First-principles data

Ta3Mo5 (Fmmm, orthorhombic); HSEsol; volume: 15.9 Å³/atom
CdHgSe2 (R3m); r2SCAN meta-GGA; volume: 29.2 Å³/atom
ordered Cs0.25K0.25Rb0.5LiTe (I4mm, tetragonal), -0.75% biaxial strain in the (001) plane; DFT (PBEsol); volume: 31.3 Å³/atom
CsH2P (Cm, monoclinic); r2SCAN meta-GGA; volume: 22.5 Å³/atom
NbAgGa2 (P4/mmm); PET-OMAD-S (machine-learned potential); volume: 15.9 Å³/atom
Hf2PbSiO8 (Cmm2); MACE-MPA-0 (machine-learned potential); volume: 11.9 Å³/atom
ordered Ga0.4Al0.6As (Cm, monoclinic); DFT (PBEsol); volume: 22.8 Å³/atom
Zr2TiMoN4 (I4/mmm); DFT (PBEsol); volume: 10.7 Å³/atom
Mg2ZrPd (P4/mmm); r2SCAN meta-GGA; volume: 19.0 Å³/atom
ordered In0.5Al0.5P (I-42d, tetragonal); DFT-LDA; volume: 22.2 Å³/atom
In2Al2N3As (Cm); DFT-LDA; volume: 15.2 Å³/atom
NbW2 (Cmme, orthorhombic); r2SCAN meta-GGA; volume: 16.5 Å³/atom